| Compound | Space group | Method | Magnetic moment [μB per atom] |
|---|---|---|---|
| IrCeSi2 | Cmcm | r2SCAN meta-GGA | 0.00 |
| NaReO4 | Cmcm | r2SCAN meta-GGA | 0.00 |
| V4Al | R-3m | r2SCAN meta-GGA | 0.00 |
| Au4K5Se8Br | P4/m | r2SCAN meta-GGA | 0.00 |
| NiK2O2 | I4/mmm | r2SCAN+rVV10 | 0.00 |
| Cs2S | Fm-3m | DFT (PBE) | 0.00 |
| SrCsBr3 | Cmcm | r2SCAN meta-GGA | 0.00 |
| Be4BN | P4/mmm | r2SCAN meta-GGA | 0.00 |
| BiB3S6 | P63/m | HSE06+D3 | 0.00 |
| RuLaSb | P2_13 | r2SCAN meta-GGA | 0.00 |
| Cd2AgTlS4 | Pc | r2SCAN+rVV10 | 0.00 |
| Rb2AlTi2BO8 | P3 | r2SCAN meta-GGA | 0.00 |